At the r²SCANh level, Sr2Mn2OSe2F2 (space group I4/mmm) shows a band gap by r2SCANh of 2.48 eV and an excess of the least direct gap over the band gap by r2SCANh of 0.58 eV.